We ran r2SCAN-D4/SMD//B3LYP-D4 with no outer waters on the aqueous conversion of [TaO(NH3)(OH)3(H2O)] (distorted octahedral, singlet) to [Ta(NH3)(OH)5] (octahedral, singlet) (equation balanced using liquid H2O) (remark: not checked against measurements) and found that its change in standard Gibbs free energy at 25 °C is -9.5 kJ/mol.
When the aqueous conversion of [GaCl(H2O)5]²⁺ (octahedral, singlet) to [GaCl(H2O)4]²⁺ (trigonal bipyramidal, singlet) (balanced by liquid water) is calculated with PBE0-D3(BJ)/SMD//B3LYP-D4 with no outer waters (remark: not checked against measurements), the change in standard Gibbs free energy at 25 °C is 24.0 kJ/mol.
We ran LC-ωPBE-D3(BJ)/SMD//B3LYP-D4 with no outer waters on the aqueous conversion of [WO2(C2H4NO2)(OH)(H2O)] (distorted octahedral, singlet, ligand bound by 1 O on N and 1 carbonyl O, protonated at amide N) to [WO2(C2H4NO2)(OH)] (trigonal bipyramidal, singlet, ligand bound by 1 O on N and 1 carbonyl O, protonated at amide N) (balanced by liquid water; ligand, in any protonation state: acetohydroxamate) (remark: not checked against measurements) and found that its change in standard Gibbs free energy at 25 °C is 5.5 kJ/mol.
When the aqueous conversion of [Ag(C3H4N2)(OH)] (linear, singlet, ligand bound by 1 ring N, protonated at ring N) to [Ag(C3H3N2)(H2O)] (linear, singlet, ligand bound by 1 ring N) (balanced by liquid water; ligand, in any protonation state: pyrazole) is calculated with ωB97M-V/SMD//B3LYP-D4 with no outer waters (remark: not checked against measurements), the change in standard Gibbs free energy at 25 °C is 5.9 kJ/mol.
When the aqueous conversion of [Fe(C3H2O4)(OH)(H2O)3] (octahedral, sextet, ligand bound by 2 carboxyl O) to [Fe(C3H2O4)(OH)(H2O)2] (trigonal bipyramidal, sextet, ligand bound by 2 carboxyl O) (balanced by liquid water; ligand, in any protonation state: malonate) is calculated with r2SCAN-D4/SMD//B3LYP-D4 with no outer waters (remark: not checked against measurements), the change in standard Gibbs free energy at 25 °C is 2.7 kJ/mol.
We ran PBE0-D3(BJ)/SMD//B3LYP-D4 with no outer waters on the aqueous conversion of [Cu(SO4)(H2O)5] (octahedral, doublet, ligand bound by 1 sulfuryl O) to [Cu(SO4)(H2O)3] (square pyramidal, doublet, ligand bound by 2 sulfuryl O) (balanced by liquid water; ligand, in any protonation state: sulfate) (remark: not checked against measurements) and found that its change in standard Gibbs free energy at 25 °C is -3.1 kJ/mol.
When the aqueous conversion of [Mn(C3H2O4)(H2O)4] (octahedral, sextet, ligand bound by 2 carboxyl O) to [Mn(C3H2O4)(H2O)3] (trigonal bipyramidal, sextet, ligand bound by 2 carboxyl O) (balanced by liquid water; ligand, in any protonation state: malonate) is calculated with ωB97M-V/SMD//B3LYP-D4 with no outer waters (remark: not checked against measurements), the change in standard Gibbs free energy at 25 °C is 8.7 kJ/mol.
We ran ωB97M-V/SMD//B3LYP-D4 with 12 explicit outer waters and a learned potential's vibrations on the aqueous conversion of [CdF3(H2O)3]⁻ (octahedral, singlet) to [CdF3(H2O)4]⁻ (capped trigonal prismatic, singlet) (equation balanced using liquid H2O) (remark: not checked against measurements; unsure by about 10 kJ/mol) and found that its change in standard Gibbs free energy at 25 °C is 45.0 kJ/mol.